Simulation summary

Tl2HfBr5Cl (space group I4mm) by HSE06 → calculated bandgap energy 4.06 eV
rhombohedral RbMnBr₂Cl (space group #166) by r2SCAN+U+rVV10 → calculated bandgap energy 4.00 eV
tetragonal NbRu₅Ga₄ (space group #123) by r2SCAN → calculated bandgap energy 0.00 eV
monoclinic Rb₄U₅O₁₆Cl₂ (space group #14) by HSE06 → calculated bandgap energy 3.45 eV
triclinic Ti₄SnO₁₀ (space group #2) by HSE06 → calculated bandgap energy 3.45 eV
Co3Ni4Rh (space group C2/m) by HSE06 → calculated bandgap energy 0.00 eV
α-Ga₄GeO₈ by HSE06 → calculated bandgap energy 4.25 eV
orthorhombic La₃Fe₂Cr₂CmO₁₂ (space group #25) by HSE06 → calculated bandgap energy 3.54 eV
monoclinic BiGaTe (space group #8) by r2SCAN+rVV10 → calculated bandgap energy 1.18 eV
tetragonal YCu₄Si₃ (space group #123) by r2SCAN → calculated bandgap energy 0.00 eV
TiOF (space group P41212) by HSE06 → calculated bandgap energy 2.65 eV
triclinic Ag₂PdGaF₆ (space group #2) by HSE06 → calculated bandgap energy 2.22 eV
LiCe2HO3 (space group Immm) by HSE06 → calculated bandgap energy 1.86 eV
monoclinic La₆Ge₂Sb₃Te (space group #12) by r2SCAN+rVV10 → calculated bandgap energy 0.00 eV
rhombohedral KScIn₂Cl₆ (space group #148) by HSE06 → calculated bandgap energy 4.08 eV
monoclinic sodium trifluorocuprate (NaCuF₃) (space group #14) by HSE06 → calculated bandgap energy 4.12 eV
orthorhombic Eu₂YTaO₇ (space group #63) by HSE06 → calculated bandgap energy 3.16 eV
monoclinic CsCO₃ (space group #14) by HSE06 → calculated bandgap energy 6.49 eV
monoclinic CsBeUS₄ (space group #11) by HSE06 → calculated bandgap energy 1.05 eV
orthorhombic Mg₂PaN₃ (space group #71) by HSE06 → calculated bandgap energy 3.10 eV
monoclinic gallium sesquitelluride (Ga₂Te₃) (space group #12) by HSE06 → calculated bandgap energy 0.69 eV; vs expt.: Ga2Te3 (sphalerite type, F-43m): band gap = 1.1 eV
tetragonal Rh₂NbGe (space group #139) by r2SCAN → calculated bandgap energy 0.00 eV
CrAsO4 (space group Imma) by HSE06 → calculated bandgap energy 4.47 eV
NdPdGa (space group Pnma) by r2SCAN (remark: 4f levels left out) → calculated bandgap energy 0.00 eV